First-principles data

monoclinic NiCo₂Ti₃Si₂Ge in #6 by SevenNet-0 (machine-learned potential) → formation energy -0.8 eV per atom
orthorhombic MoWGeSi₃ in #38 by PBEsol → formation energy -0.4 eV per atom
cubic InLi in #221 by optB86b-vdW (remark: doubtful: it includes the strain energy of another functional's geometry) → formation energy -0.3 eV per atom
trigonal CoMnSeTe in #156 by MACE-MPA-0 (machine-learned potential) → formation energy -0.2 eV per atom
3R-Nb₂CS₂ by optB88-vdW (remark: doubtful: it includes the strain energy of another functional's geometry) → formation energy -1.1 eV per atom
trigonal ZnBe₅Hg₃Cd₃S₁₂ in #157 by PBE → formation energy -0.6 eV per atom
monoclinic AlGaIn₂Sb₄ in #8 by LDA → formation energy -0.1 eV per atom
Ti3IrSi4 in Pm by TPSS (remark: doubtful: it includes the strain energy of another functional's geometry) → formation energy -0.7 eV per atom